Simulation summary

r2SCAN-D4//ωB97X-D3(BJ) predicts that the gas-phase dissociation AlCpCl → AlCl + Cp (remark: not checked against measurements) has a bond dissociation energy at 0 K of 1.83 eV.